DFT results

## Rh4Fe (R-3m), at 4 GPa
PBEsol results
unit-cell edge length a: 2.644 angstrom
lattice parameter c: 32.06 angstrom
crystal density: 12.00 g cm⁻³
average nearest-neighbour interatomic distance: 2.589 angstrom
shortest bond length from Rh to its first coordination sphere: 2.553 angstrom
maximum first-shell bond length around rhodium: 2.689 angstrom

## NiGeO3 (R-3)
SevenNet-0 (machine-learned potential) results
cell volume per atom: 10.0 Å^3/atom

## VPd2Au (R-3m)
SevenNet-0 (machine-learned potential) results
remark: without LO-TO splitting
highest-frequency Γ mode without LO–TO splitting: 252 1/cm

## W2CoNi2Si4 (P3m1)
SevenNet-l3i5 (machine-learned potential) results
remark: doubtful: it relaxed to a cell whose proportions differ from the given one's by over 8%
cell volume per atom: 14.0 Å^3/atom